Compound	System	Method	Remark	Static dielectric tensor component ε11 = ε22 at constant strain (3 ∥ c)	ε∥(0) for E ∥ c at fixed strain
wurtzite-phase GaN in which arsenic occupies 2.08% of the anion positions	stress-free, Ga48N47As cell	HSE06	not checked against measurements	9.47	10.55
wurtzite AlN with Sr on 12.5% of the cation sites and Ge on 12.5% of the cation sites	stress-free, one quasi-random Al36Sr6Ge6N48 cell	HSE06	-	9.25	10.36
wurtzite-structure GaN containing 4.17 at.% lithium and 8.33 at.% zirconium relative to total cations	stress-free, one quasi-random Ga42Zr4Li2N48 cell	r²SCAN	not checked against measurements	10.32	11.97
wurtzite-structure Al0.75Sc0.25N containing 4.17 at.% calcium and 4.17 at.% zirconium relative to total cations	stress-free, one quasi-random Al32Sc12Zr2Ca2N48 cell	r2SCAN+rVV10	-	9.62	13.05
w-Zn0.67Mg0.33O with 4.17% Sc and 2.08% compensating vacancies on the cation sublattice	stress-free, one quasi-random Zn29Mg16Sc2O48 cell	GGA-PBEsol	not checked against measurements	7.91	11.04
wz-AlN with Y on 8.33% of all cation sites, ordered into alternate cation layers along c	stress-free, Al44Y4N48 cell	GGA-PBEsol	-	9.04	10.63
wurtzite Al0.67Sc0.33N with Mg on 8.33% of the cation sites and Ti on 8.33% of the cation sites	stress-free, one quasi-random Al24Sc16Ti4Mg4N48 cell	r2SCAN+rVV10	-	10.11	15.74
Gd-substituted wurtzite AlN (16.7% cation-site substitution)	(0001) film at +1% biaxial strain, one quasi-random Al40Gd8N48 cell	LDA	not checked against measurements	9.88	12.21